First-principles data

We ran rev-vdW-DF2 on the transition state for B diffusion into Si-terminated PtSi(011) (b shortest, c longest axis, 1.3 B atoms/nm², between the most stable site on top and the most stable within 2.37 Å depth) (remark: the saddle leads to a state with a displaced host atom) and found that its vibrational frequency of B in the fixed host (lower of two modes across the path) is 288 cm⁻¹ and its vibrational frequency of B in the fixed host (higher of two modes across the path) is 584 cm⁻¹.